{"formula": "Zr3In2Al", "sg": "No. 123", "xc": "GGA-PBEsol", "intrinsic resistivity at 300 K [μΩ cm]": 20.4}
{"formula": "Ti2MoCu", "sg": "No. 123", "case": "keeping the Ti2MoAl lattice", "xc": "GGA-PBEsol", "electronic DOS in a window of about ±0.2 eV centered on the Fermi energy [states/eV per atom]": 0.978, "average vF [10⁵ m/s]": 3.186, "directionally averaged bare plasma frequency [eV]": 4.476, "Drude plasma frequency for light polarized in the basal plane [eV]": 4.464, "Drude ħω_p (c-axis component) [eV]": 4.499, "directionally averaged resistivity–mean free path product [10⁻¹⁶ Ω m²]": 9.137}
{"formula": "MgHg3Te4", "sg": "No. 115", "xc": "HSE06 hybrid DFT", "lowest Γ-point phonon frequency excluding acoustic modes (imaginary reported as negative) [cm^-1]": 22.10}
{"formula": "VNbSiGe", "sg": "Pmm2", "xc": "GGA-PBEsol", "mass per unit volume [g/cm^3]": 6.830, "avg. NN distance rNN [Å]": 2.594, "length of lattice vector a [Å]": 3.088, "unit cell dimension b [Å]": 3.988, "unit-cell parameter c [Å]": 4.829, "average of the 12 shortest interatomic distances from the V site [Å]": 2.763}
{"formula": "RuWO4", "sg": "No. 109", "xc": "DFT-LDA", "average volume per atom [A^3/atom]": 10.6}
{"formula": "HfMoPtS6", "sg": "P3m1", "xc": "r2SCAN+rVV10", "mass per unit volume [g/cm^3]": 6.186, "avg. NN distance rNN [Å]": 2.449, "length of lattice vector a [Å]": 3.484, "unit-cell parameter c [Å]": 16.91, "average of the 6 shortest interatomic distances from the Mo site [Å]": 2.462}
{"formula": "Sc6ZnGeN8", "sg": "No. 111", "xc": "r2SCAN+D3(BJ)", "conduction-band effective mass [m_0]": 0.46}
{"formula": "Ba3BrCl5", "sg": "No. 38", "xc": "r2SCAN meta-GGA", "average bond length from Cl to its 4 closest atoms [Å]": 3.262}